According to HSE06-D3(BJ)//r2SCAN+rVV10, the etch step (*Ge)2GeI2 + I2(g) → (*Ge)GeI3 + *GeI (I2 breaking the Ge-Ge back bond; once the site has reacted with 1 HI) on Ge(111), with one H on each top Ge atom (1.25 nm² cell) (remark: r2SCAN+rVV10 missed its lab check on barriers; a lower path may exist; other bonds change too) has an energy barrier from the adsorbed state of 1.52 eV, a saddle-point energy relative to the separated reactants of 0.73 eV and a max_(i<j) (Ej − Ei) along the reaction path of 1.52 eV.

According to r2SCAN+rVV10, the reaction CoCp(CO)2 → Co(C5H5)(CO)* + CO (neutral ligand's displacement) on hydroxylated m-HfO2(-111) (2.3 terminal OH nm⁻², 2.3 bridging OH nm⁻²) (1.31 nm² cell) (remark: not checked against measurements; a spin crossing wasn't calculated; its electronic state is in doubt; the barrier may be largely the molecule's release from another site) has an energy barrier measured from the adsorbed state of 1.39 eV, a ΔETS with reactants at infinite separation as reference of 0.33 eV and a reverse barrier from the adsorbed products of 0.29 eV.

According to r2SCAN+rVV10, the reaction N-H* + InMe3 → N-InMe2* + CH4 (first ligand exchange) on θ-TaN(0001) capped by a complete NH layer in place of the next N plane (0.89 nm² cell) (remark: this method missed its lab check on barriers; a structure isn't fully relaxed; its electronic state is in doubt) has an energy barrier measured from the adsorbed state of 0.90 eV, a ΔETS with reactants at infinite separation as reference of 0.08 eV, a reverse barrier from the adsorbed products of 1.60 eV and an energetic span of the reaction path, desorption included (largest rise from any state to a later one) of 0.90 eV.

At the r2SCAN+rVV10 level, the etch step (*CH2)Si(CH3)3 + HF(g) + NH3(g) → *CH3 + NH3(g) + SiF(CH3)3(g) (HF breaking the last Si-C back bond, with NH3 as the proton's relay) on (101)-oriented α-cristobalite SiO2 with 4.9 single surface silanol groups per square nanometer (1.63 nm² cell) (remark: this method missed its lab check on barriers; a barrierless path may exist; the saddle covers only part of the step) shows an activation energy Ea with respect to the adsorbed reactant state of 1.87 eV, a saddle-point energy relative to the separated-reactant asymptote of 0.24 eV and a reverse barrier from the adsorbed products of 2.58 eV.

At the rev-vdW-DF2//r2SCAN+rVV10 level, the reaction TiCl4 → TiCl3* + Cl* (dissociative adsorption) on bare InP(110) (1.47 nm² cell) (remark: r2SCAN+rVV10 missed its lab check on barriers) shows an energy barrier measured from the adsorbed state of 0.17 eV, a ΔETS with reactants at infinite separation as reference of -0.82 eV, an Ea,rev of 0.23 eV and a ΔE‡_overall, largest rise from any state to a subsequent one of 0.17 eV.

At the HSE06-D3(BJ)//r2SCAN+rVV10 level, the etch step (*N)2(*NH)SiF + HCl(g) → (*N)(*NH)SiClF + *NH (HCl breaking the Si-N back bond (to *N)) on amorphous Si3N4 with 4.3 NH2 and 4.3 NH per nm² (at the Si that starts bonded to F at 1.61, N at 1.70, N at 1.78 and N at 1.82 Å, whose 1.78 Å bond breaks, 1.16 nm² cell) (remark: r2SCAN+rVV10 missed its lab check on barriers; a higher saddle may lie on the way; a proton is already shared or passed in the adsorbed state; its edge-sharing tetrahedra may be unusually reactive; one patch of a glass that a learned potential made; one site of one small amorphous model; the saddle covers only part of the step; the surface is metastable, as it has a lower form) shows an activation energy Ea with respect to the adsorbed reactant state of 1.46 eV.

At the RPBE//r2SCAN+rVV10 level, the reaction B(C2H5)3(g) + H* → B(C2H5)2* + C2H6(g) (exchange with a surface group; the molecule's C atom bonds to the surface group's H atom, and the rest of the molecule stays on the surface) at a surface Ga atom on GaN(0001) with adsorbed H (H on three top atoms in four, 1.05 nm² cell) (remark: not checked against measurements; a lower path may exist) shows an energy barrier measured from the adsorbed state of 1.81 eV, a ΔETS with reactants at infinite separation as reference of 2.27 eV, a reverse barrier from the adsorbed products of 1.24 eV and an energetic span of the reaction path, desorption included (largest rise from any state to a later one) of 2.27 eV.

At the r2SCAN+rVV10 level, the reaction Si-H* + MnCp2 → Si-Mn(C5H5)* + CpH (ligand exchange on a hydrogen-ended surface) on dimerized Si(100)-(2×1), θ(H) = 1 ML, one H on every dimer atom (1.18 nm² cell) (remark: not checked against measurements; a higher saddle may lie on the way; a spin crossing wasn't calculated; its electronic state is in doubt; the path was followed in a higher electronic state; the saddle covers only a later part of the step) shows an energy barrier measured from the adsorbed state of 1.21 eV, a ΔETS with reactants at infinite separation as reference of 0.37 eV and an energetic span of the reaction path, desorption included (largest rise from any state to a later one) of 1.21 eV.